Task: estimate the LDA result for PbHg3S4 (space group P-43m) (remark: without LO-TO splitting).
Answer: highest optical phonon frequency at Γ 289 cm⁻¹